{"formula": "amorphous Ga2O3", "case": "O atom (of a hydroxyl; neighbours Ga at 1.85 Å (which has 4 O), Ga at 1.93 Å (5 O); H at 1.021 Å; 1.02 Å from the defect) at interstitial H (charge +1; as a hydroxyl; nearest metals Ga at 2.3 Å, Ga at 2.3 Å, Ga at 2.5 Å, Ga at 2.5 Å and Ga at 3.1 Å)", "xc": "HSE06 on r2SCAN geometries", "remark": "such values missed their lab check; a learned potential made the glass", "¹⁷O quadrupole coupling constant (C_Q) [MHz]": 6.01, "asymmetry parameter of the nuclear quadrupole interaction": 0.44}
{"formula": "amorphous In-Ga-Zn oxide (In:Ga:Zn = 1:4:1)", "case": "O atom (bonded to 1 In and 3 Ga; to 1 In and 2 Ga without the defect; 2.90 Å from the defect) at an O vacancy holding one H (charge -1; as H on metal; the missing O was bonded to 2 Ga; nearest metals Ga at 1.9 Å, Ga at 2.3 Å, Zn at 2.6 Å, Ga at 2.9 Å and Zn at 3.0 Å)", "xc": "LAK on r2SCAN geometries", "remark": "such values missed their lab check; a learned potential made the glass; metals trap two of the electrons, and in HSE06 such forms are almost never as stable as charge +1", "¹⁷O quadrupole coupling constant (C_Q) [MHz]": -2.17}
{"formula": "a-In-Ga-O (cation ratio In:Ga = 1:2)", "case": "O atom (bonded to 3 Ga; 3.06 Å from the defect) at interstitial H (charge -1; as a hydroxyl; nearest metals Ga at 2.5 Å, In at 2.7 Å, Ga at 2.8 Å, Ga at 3.0 Å and In at 3.1 Å)", "xc": "LAK on r2SCAN geometries", "remark": "such values missed their lab check; a learned potential made the glass; metals trap two of the electrons, and in HSE06 such forms are almost never as stable as charge +1", "¹⁷O quadrupole coupling constant (C_Q) [MHz]": 5.20}
{"formula": "a-In-Ga-O (cation ratio In:Ga = 2:1)", "case": "O atom (bonded to 2 In and 1 Ga at 1.92 to 2.15 Å), defect-free, quenched sample 5", "xc": "r2SCAN meta-GGA", "remark": "such values missed their lab check; a learned potential made the glass", "¹⁷O quadrupole coupling constant (C_Q) [MHz]": 3.90, "asymmetry parameter of the nuclear quadrupole interaction": 0.34}
{"formula": "a-In-Ga-O (cation ratio In:Ga = 1:5)", "case": "O atom (bonded to 3 Ga; 2.01 Å from the defect) at an O vacancy with two H 4.0 and 5.8 Å away (charge +2; as one H on metal and a hydroxyl; the missing O was bonded to 3 Ga; the metals nearest to the vacant site are Ga at 2.1 Å, Ga at 2.2 Å, Ga at 2.6 Å, Ga at 2.8 Å and Ga at 3.0 Å)", "xc": "r2SCAN meta-GGA", "remark": "such values missed their lab check; a learned potential made the glass; includes a lasting rearrangement of the glass", "¹⁷O quadrupole coupling constant (C_Q) [MHz]": 6.28, "asymmetry parameter of the nuclear quadrupole interaction": 0.41}
{"formula": "amorphous Ga-Zn oxide (Ga:Zn = 1:1)", "case": "O atom (bonded to 1 Ga and 3 Zn at 1.84 to 2.28 Å), defect-free, quenched sample 4", "xc": "r2SCAN meta-GGA", "remark": "such values missed their lab check; a learned potential made the glass", "¹⁷O quadrupole coupling constant (C_Q) [MHz]": -3.30, "asymmetry parameter of the nuclear quadrupole interaction": 0.27}
{"formula": "amorphous In-Ga-Zn oxide (In:Ga:Zn = 5:1:6)", "case": "O atom (bonded to 1 In, 1 Ga and 2 Zn; 3.39 Å from the defect) at interstitial H (charge +1; as a hydroxyl; nearest metals In at 2.4 Å, Zn at 2.5 Å, In at 2.6 Å, In at 2.7 Å and In at 3.0 Å)", "xc": "r2SCAN meta-GGA", "remark": "such values missed their lab check; a learned potential made the glass; the sign means little, as η is near 1", "¹⁷O quadrupole coupling constant (C_Q) [MHz]": 3.46, "asymmetry parameter of the nuclear quadrupole interaction": 0.91}
{"formula": "non-crystalline In–Ga–Zn oxide with [In]:[Ga]:[Zn] = 2:1:3", "case": "O atom (bonded to 2 In and 1 Ga; 3.06 Å from the defect) at an O vacancy holding one H (charge -1; as H on metal; the missing O was bonded to 2 In and 2 Zn; nearest metals In at 2.2 Å, In at 2.3 Å, Zn at 2.4 Å, Ga at 2.9 Å and Zn at 3.0 Å)", "xc": "LAK on r2SCAN geometries", "remark": "such values missed their lab check; a learned potential made the glass; it may ionize in a larger cell; metals trap two of the electrons, and in HSE06 such forms are almost never as stable as charge +1", "¹⁷O quadrupole coupling constant (C_Q) [MHz]": 4.13}
{"formula": "non-crystalline In–Ga–Zn oxide with [In]:[Ga]:[Zn] = 1:2:1", "case": "O atom (bonded to 1 In and 2 Ga; 2.61 Å from the defect) at an O vacancy (charge +2; the missing O was bonded to 1 In, 1 Ga and 2 Zn; nearest metals Ga at 2.5 Å, In at 2.6 Å, Zn at 2.6 Å, Zn at 3.4 Å and Ga at 3.5 Å)", "xc": "r2SCAN meta-GGA", "remark": "such values missed their lab check; a learned potential made the glass", "¹⁷O quadrupole coupling constant (C_Q) [MHz]": 4.88, "asymmetry parameter of the nuclear quadrupole interaction": 0.15}
{"formula": "a-Ga-Zn-O (cation ratio Ga:Zn = 5:1)", "case": "O atom (bonded to 2 Ga and 1 Zn; 3.94 Å from the defect) at interstitial H (charge -1; as H on metal; nearest metals Ga at 1.7 Å, Ga at 1.9 Å, Ga at 2.7 Å, Ga at 3.3 Å and Ga at 3.4 Å)", "xc": "r2SCAN meta-GGA", "remark": "such values missed their lab check; a learned potential made the glass; usually not the lowest form at this charge; the sign means little, as η is near 1", "¹⁷O quadrupole coupling constant (C_Q) [MHz]": 4.35, "asymmetry parameter of the nuclear quadrupole interaction": 0.94}
{"formula": "non-crystalline In–Ga–Zn oxide with [In]:[Ga]:[Zn] = 1:3:6", "case": "O atom (bonded to 1 In, 1 Ga and 2 Zn; 3.93 Å from the defect) at interstitial H (charge -1; as a hydroxyl; nearest metals Zn at 2.5 Å, Zn at 2.6 Å, In at 2.7 Å, In at 2.8 Å and In at 3.1 Å)", "xc": "HSE06 on r2SCAN geometries", "remark": "such values missed their lab check; a learned potential made the glass; metals trap two of the electrons, and in HSE06 such forms are almost never as stable as charge +1", "¹⁷O quadrupole coupling constant (C_Q) [MHz]": 2.60}
{"formula": "amorphous Ga-Zn oxide (Ga:Zn = 1:2)", "case": "O atom (bonded to 3 Zn; to 4 Zn without the defect; 3.01 Å from the defect) at an O vacancy (charge +2; the missing O was bonded to 1 Ga and 2 Zn; nearest metals Ga at 1.9 Å, Zn at 2.6 Å, Zn at 3.0 Å, Ga at 3.0 Å and Zn at 3.6 Å)", "xc": "HSE06 on r2SCAN geometries", "remark": "such values missed their lab check; a learned potential made the glass", "¹⁷O quadrupole coupling constant (C_Q) [MHz]": 3.09}
{"formula": "reduced-density amorphous InGaZnO4 (ρ = 5.24 g cm⁻³)", "case": "O atom (bonded to 2 Ga and 1 Zn; 3.70 Å from the defect) at an O vacancy with one H 2.5 Å away (charge -1; as H on metal; the missing O was bonded to 2 In and 2 Zn; the metals nearest to the vacant site are In at 1.7 Å, Zn at 1.8 Å, In at 2.1 Å, Zn at 2.3 Å and Ga at 3.4 Å)", "xc": "r2SCAN meta-GGA", "remark": "such values missed their lab check; a learned potential made the glass; it may ionize in a larger cell; metals trap two of the electrons, and in HSE06 such forms are almost never as stable as charge +1", "¹⁷O quadrupole coupling constant (C_Q) [MHz]": 4.37, "asymmetry parameter of the nuclear quadrupole interaction": 0.68}
{"formula": "a-In-Zn-O (cation ratio In:Zn = 5:1)", "case": "O atom (bonded to 4 In; 2.87 Å from the defect) at an O vacancy holding one H (charge +1; as H on metal; the missing O was bonded to 1 In and 2 Zn; nearest metals Zn at 1.8 Å, Zn at 1.9 Å, In at 2.0 Å, In at 3.2 Å and In at 3.7 Å)", "xc": "LAK on r2SCAN geometries", "remark": "such values missed their lab check; a learned potential made the glass", "¹⁷O quadrupole coupling constant (C_Q) [MHz]": 2.08}
{"formula": "non-crystalline In–Ga–Zn oxide with [In]:[Ga]:[Zn] = 3:2:1", "case": "O atom (bonded to 3 In; to 4 In without the defect; 3.00 Å from the defect) at an O vacancy with one H 2.3 Å away (charge -1; as H on metal; the missing O was bonded to 2 In and 2 Ga; the metals nearest to the vacant site are In at 1.8 Å, Ga at 2.2 Å, In at 2.4 Å, Ga at 2.4 Å and In at 2.8 Å)", "xc": "HSE06 on r2SCAN geometries", "remark": "such values missed their lab check; a learned potential made the glass; metals trap two of the electrons, and in HSE06 such forms are almost never as stable as charge +1", "¹⁷O quadrupole coupling constant (C_Q) [MHz]": 3.57}
{"formula": "a-In-Zn-O (cation ratio In:Zn = 1:2)", "case": "O atom (bonded to 2 In and 2 Zn; 3.52 Å from the defect) at an O vacancy (charge +2; the missing O was bonded to 4 Zn; nearest metals Zn at 2.0 Å, Zn at 2.4 Å, Zn at 2.8 Å, Zn at 2.8 Å and Zn at 3.1 Å)", "xc": "HSE06 on r2SCAN geometries", "remark": "such values missed their lab check; a learned potential made the glass; includes a lasting rearrangement of the glass", "¹⁷O quadrupole coupling constant (C_Q) [MHz]": 2.12}
{"formula": "amorphous In-Ga-Zn oxide (In:Ga:Zn = 2:3:1)", "case": "O atom (bonded to 2 Ga and 1 Zn at 1.86 to 1.95 Å), defect-free, quenched sample 7", "xc": "HSE06 on r2SCAN geometries", "remark": "such values missed their lab check; a learned potential made the glass", "¹⁷O quadrupole coupling constant (C_Q) [MHz]": 5.20}
{"formula": "amorphous Ga-Zn oxide (Ga:Zn = 2:1)", "case": "O atom (bonded to 2 Ga and 1 Zn; 2.87 Å from the defect) at an O vacancy with one H 2.5 Å away (charge -1; as H on metal; the missing O was bonded to 2 Ga and 2 Zn; the metals nearest to the vacant site are Zn at 1.6 Å, Ga at 2.1 Å, Ga at 2.2 Å, Zn at 2.4 Å and Ga at 3.6 Å)", "xc": "r2SCAN meta-GGA", "remark": "such values missed their lab check; a learned potential made the glass; metals trap two of the electrons", "¹⁷O quadrupole coupling constant (C_Q) [MHz]": 4.14, "asymmetry parameter of the nuclear quadrupole interaction": 0.51}
{"formula": "a-Ga-Zn-O (cation ratio Ga:Zn = 1:5)", "case": "O atom (bonded to 4 Zn at 1.91 to 2.07 Å), defect-free, quenched sample 4", "xc": "HSE06 on r2SCAN geometries", "remark": "such values missed their lab check; a learned potential made the glass", "¹⁷O quadrupole coupling constant (C_Q) [MHz]": -2.25}
{"formula": "amorphous In-Zn oxide (In:Zn = 2:1)", "case": "O atom (bonded to 3 In and 1 Zn at 1.90 to 2.25 Å), defect-free, quenched sample 6", "xc": "r2SCAN meta-GGA", "remark": "such values missed their lab check; a learned potential made the glass", "¹⁷O quadrupole coupling constant (C_Q) [MHz]": 1.68, "asymmetry parameter of the nuclear quadrupole interaction": 0.68}
{"formula": "non-crystalline In–Ga–Zn oxide with [In]:[Ga]:[Zn] = 2:1:1", "case": "O atom (bonded to 3 In and 1 Zn; 3.49 Å from the defect) at interstitial H (charge -1; as a hydroxyl; nearest metals Zn at 2.4 Å, Zn at 2.4 Å, Ga at 2.8 Å, In at 2.9 Å and Ga at 3.0 Å)", "xc": "r2SCAN meta-GGA", "remark": "such values missed their lab check; a learned potential made the glass; it may ionize in a larger cell; metals trap two of the electrons, and in HSE06 such forms are almost never as stable as charge +1", "¹⁷O quadrupole coupling constant (C_Q) [MHz]": -0.80, "asymmetry parameter of the nuclear quadrupole interaction": 0.55}
{"formula": "non-crystalline In–Ga–Zn oxide with [In]:[Ga]:[Zn] = 2:1:2", "case": "O atom (bonded to 2 In, 1 Ga and 1 Zn; 3.69 Å from the defect) at interstitial H (charge -1; as a hydroxyl; nearest metals Zn at 2.6 Å, In at 2.6 Å, In at 2.9 Å, In at 2.9 Å and In at 3.0 Å)", "xc": "LAK on r2SCAN geometries", "remark": "such values missed their lab check; a learned potential made the glass; it may ionize in a larger cell; metals trap two of the electrons, and in HSE06 such forms are almost never as stable as charge +1", "¹⁷O quadrupole coupling constant (C_Q) [MHz]": 1.21}
{"formula": "non-crystalline In–Ga–Zn oxide with [In]:[Ga]:[Zn] = 1:3:2", "case": "O atom (bonded to 2 In and 2 Ga; 3.28 Å from the defect) at an O vacancy (charge 0; the missing O was bonded to 1 In and 2 Zn; nearest metals Zn at 1.8 Å, In at 1.8 Å, Zn at 1.8 Å, In at 3.4 Å and In at 3.4 Å)", "xc": "r2SCAN meta-GGA", "remark": "such values missed their lab check; a learned potential made the glass", "¹⁷O quadrupole coupling constant (C_Q) [MHz]": -3.22, "asymmetry parameter of the nuclear quadrupole interaction": 0.54}
{"formula": "non-crystalline In–Ga–Zn oxide with [In]:[Ga]:[Zn] = 4:1:1", "case": "O atom (bonded to 2 In, 1 Ga and 1 Zn at 1.86 to 2.54 Å), defect-free, quenched sample 7", "xc": "HSE06 on r2SCAN geometries", "remark": "such values missed their lab check; a learned potential made the glass", "¹⁷O quadrupole coupling constant (C_Q) [MHz]": 3.07}